crystal & space group & case & theory & remark & ΔE$_{f}$ [eV] \\
\hline
Ag$_{3}$Al$_{2}$Ga & #59 & neutral Ag vacancy (site 1 of 2), 24-site supercell, all Δμ = 0 relative to the elemental phases & PET-OMat-S (machine-learned potential) & - & 0.61 \\
GeNaP & #186 & neutral H interstitial defect, 24-site supercell, all Δμ = 0 relative to the elemental phases & DFT (PBEsol) & - & 0.70 \\
Fe$_{9}$NbTa$_{2}$ & #166 & neutral Fe vacancy (site 2 of 3), 36-site supercell, all Δμ = 0 relative to the elemental phases & BEEF-vdW & doubtful: it includes the strain energy of another functional's geometry & 2.02 \\
CN$_{4}$Ta$_{5}$ & #187 & neutral C vacancy, 40-site supercell, all Δμ = 0 relative to the elemental phases & SevenNet-0 (machine-learned potential) & - & 1.65 \\
AlPd$_{7}$ & #225 & neutral Pd vacancy (next to 2 Al and 10 Pd), supercell of 32 atoms, under aluminum-rich conditions & DFT (PBEsol) & - & 1.15 \\
RhP3 & Im-3 & neutral P-on-Rh antisite, 32-atom cell, Rh-rich & DFT (PBEsol) & - & 4.59 \\
In2GaBP4 & Pm & neutral Ga-on-In antisite (site 1 of 2), 32-atom cell, from the pure elements & MS1 & doubtful: it includes the strain energy of another functional's geometry & -0.67 \\
YbMgSn & P31m & neutral Yb-on-Mg antisite, 27-atom cell, from the pure elements & MS-PBEl & doubtful: it includes the strain energy of another functional's geometry & 0.13 \\
MgPb$_{3}$S$_{4}$ & #166 & neutral Pb vacancy (site 1 of 2), 32-site supercell, all Δμ = 0 relative to the elemental phases & DFT-LDA & doubtful: it includes the strain energy of another functional's geometry & 2.50 \\
CdHgZn6Se8 & P-42m & neutral Se interstitial, 32-atom cell, from the pure elements & hybrid DFT (HSE06) & doubtful: it includes the strain energy of another functional's geometry & 2.14 \\
AgAu$_{2}$ & #141 & neutral Ag interstitial, supercell of 24 atoms, under silver-rich conditions & SOGGA & doubtful: it includes the strain energy of another functional's geometry & 3.12 \\
PtCuAl2 & Fm-3m & neutral Pt vacancy, 32-atom cell, from the pure elements & optB88-vdW & - & 2.67 \\
I$_{6}$In$_{2}$RbY & #146 & neutral In vacancy (site 2 of 2), 30-site supercell, all Δμ = 0 relative to the elemental phases & DFT (PBEsol) & - & 0.71 \\
Au$_{2}$Cu$_{4}$PdSn$_{5}$ & #156 & neutral Pd-on-Cu antisite (site 3 of 4), 36-site supercell, all Δμ = 0 relative to the elemental phases & r²SCAN+SOC & doubtful: it includes the strain energy of another functional's geometry & -0.42 \\
AgCuIrMg$_{3}$Y$_{3}$ & #143 & neutral Ag-on-Mg antisite, 27-site supercell, all Δμ = 0 relative to the elemental phases & SevenNet-0 (machine-learned potential) & - & -0.14 \\
Li2UN2 & P-3m1 & neutral U vacancy, 30-atom cell, from the pure elements & hybrid DFT (HSE06) & doubtful: it includes the strain energy of another functional's geometry & 2.52 \\
TaCo2Ni & P4/mmm & neutral Co-on-Ni antisite, 32-atom cell, from the pure elements & DFT (r2SCAN) & - & 0.22 \\
PtV$_{3}$Zr$_{2}$ & #194 & neutral Pt-on-Zr antisite, 36-site supercell, all Δμ = 0 relative to the elemental phases & DFT (PBEsol) & - & 0.04 \\
MoS$_{2}$Te$_{2}$Zr & #156 & neutral Zr vacancy, 24-site supercell, all Δμ = 0 relative to the elemental phases & rVV10 & - & 3.25 \\
Bi$_{3}$KMg$_{4}$ & #123 & neutral Mg interstitial, 32-site supercell, all Δμ = 0 relative to the elemental phases & PET-OMat-S (machine-learned potential) & - & 0.75 \\
ordered InP$_{0.875}$Sb$_{0.125}$ & #160 & neutral Sb-on-P antisite (site 2 of 7), 48-site supercell, all Δμ = 0 relative to the elemental phases & DFT (r2SCAN) & - & 0.54 \\
BaPSb$_{2}$ & #12 & neutral Sb-on-P antisite, 32-site supercell, all Δμ = 0 relative to the elemental phases & vdW-DF2 & doubtful: it includes the strain energy of another functional's geometry & 0.53 \\
MgZr2Rh & P4mm & neutral Mg vacancy, 32-atom cell, from the pure elements & DFT (PBEsol) & - & 2.38 \\
La3CrAlS7 & P63 & neutral La interstitial, 24-atom cell, from the pure elements & DFT (r2SCAN) & doubtful: the cells may differ in a second way, such as a distortion that only some of them made, so their differences needn't come from the stated change & 1.73 \\
Ba$_{3}$FeO$_{4}$ & #167 & neutral O vacancy (next to 1 Fe), 32-site supercell, all Δμ = 0 relative to the elemental phases & DFT (r2SCAN) & - & 5.54 \\
AsPdZr & #194 & neutral Pd-on-Zr antisite (site 2 of 2), 36-site supercell, all Δμ = 0 relative to the elemental phases & hybrid DFT (HSE06) & doubtful: it includes the strain energy of another functional's geometry & 2.29 \\
ordered In$_{0.5}$Ga$_{0.5}$As & #115 & neutral Ga-on-In antisite, 32-site supercell, all Δμ = 0 relative to the elemental phases & PET-OMat-S (machine-learned potential) & - & -0.19 \\
As$_{4}$Cu$_{3}$MgSr$_{2}$ & #115 & neutral Mg vacancy, 40-site supercell, all Δμ = 0 relative to the elemental phases & r²SCAN+SOC & doubtful: it includes the strain energy of another functional's geometry & 1.81 \\
AsGa$_{4}$In$_{2}$N$_{5}$ & #143 & neutral N vacancy (next to 4 Ga), 36-site supercell, all Δμ = 0 relative to the elemental phases & DFT (r2SCAN) & - & 3.60 \\
Ru2CoNi2Al5 & P4/mmm & neutral Ni vacancy, 40-atom cell, from the pure elements & SevenNet-0 (machine-learned potential) & - & 1.56 \\
N$_{3}$ZnZr$_{4}$ & #194 & neutral Zn interstitial, 48-site supercell, all Δμ = 0 relative to the elemental phases & DFT (r2SCAN) & - & -1.16 \\
CdMg$_{2}$Te$_{4}$Zn & #160 & neutral Te-on-Cd antisite, 32-site supercell, all Δμ = 0 relative to the elemental phases & r²SCAN+SOC & doubtful: it includes the strain energy of another functional's geometry & 2.65 \\